Simulation summary

Calculations on the reaction SiH2(NEt2)2 → C8H21N2Si* + H* (by C-H scission; SiH2(NEt2)2 = bis(diethylamino)silane) at a full inhibitor layer of butanethiol (bound by BuSH → C4H9S* + ½ H2; 6.1 per nm²) on bare Cu(111) surface (1.48 nm² supercell) with r²SCAN+rVV10 (remark: not checked against measurements; a surface atom is drawn up, over an unknown barrier; from a constrained structure, not a true saddle) yield a ΔE‡ relative to the separated reactants of 3.13 eV, a barrier height measured from the adsorbed state of 3.59 eV and an ETS(inhibited) − ETS(uninhibited), each at its best site of 3.89 eV.

With optB88-vdW//r²SCAN+rVV10, we obtain for the reaction Mo(CO)6 → Mo(CO)5* + CO* at a full inhibitor layer of 1,2,4-triazole (bound by triazole → C2H2N3* + ½ H2; 5.6 per nm²) on pristine TiN(100) (1.78 nm² supercell) (remark: not checked against measurements; from a constrained structure, not a true saddle; its electronic state is in doubt) a ΔE‡ relative to the separated reactants of 3.79 eV, a barrier height measured from the adsorbed state of 4.53 eV and an ETS(inhibited) − ETS(uninhibited), each at its best site of 4.61 eV.